With r2SCAN, we obtain for Zr<sub>3</sub>Ir<sub>2</sub>RhAl<sub>3</sub> [P-62m] a V/N of 17.3 Å^3/atom.

With SevenNet-0 (machine-learned potential), we obtain for Sr<sub>4</sub>Ti<sub>4</sub>O<sub>11</sub> [Pmm2] a V/N of 13.0 Å^3/atom.

Calculations on a (001) slab of Mg<sub>5</sub>Rh<sub>4</sub>Ga<sub>2</sub> [P-1] (film thickness 22.4 Å) with v2-sregTM yield a work function of 4.40 eV.

With HLE17, we obtain for Sn4Sb2Te5Se3 [P1] a D(E) averaged from about 0.4 eV below to about 0.4 eV above E<sub>F</sub> of 0.406 states/eV per atom.

Calculations on a (110) slab of PdAg<sub>2</sub>F<sub>5</sub> [C2/c] (film thickness 9.6 Å) with HISS yield an electron affinity (EA) of 6.07 eV.

With optPBE-vdW, we obtain for a (010) slab of In<sub>3</sub>PSb<sub>2</sub> [Cm] (film thickness 13.4 Å) an ionization potential of 4.77 eV.

Calculations on Ta12S23Br [P31m] with r2SCAN+D3(BJ)-ATM yield a D(E) averaged from about 0.4 eV below to about 0.4 eV above E<sub>F</sub> of 0.536 states/eV per atom.

With r2SCAN, we obtain for ordered Cd<sub>0.5</sub>Hg<sub>0.5</sub>Se<sub>0.5</sub>Te<sub>0.5</sub> [Pmc2<sub>1</sub>] a formation energy per atom of -0.43 eV per atom.